DFT results

At the r²SCAN level, Cd5TeSe4 (space group I-4m2) shows a bulk modulus of 49 GPa.
According to r2SCAN+D4, Sb3AsTe3 (space group R-3m) has a bulk modulus of 34 GPa.
According to r²SCAN, gallium aluminum telluride (GaAlTe2) (space group P-6m2) has a calculated band gap of 1.10 eV.
At the a hydrogen-like model (on r2SCAN+rVV10's band mass) level, the Cu_{i} defect in silver mercury indium telluride (Ag3Hg2In3Te8) (space group P-4) (remark: a hydrogen-like estimate) shows a defect's donor level, below the conduction-band bottom of 0.01 eV and a defect's deepest level, from the nearer band edge of 0.01 eV.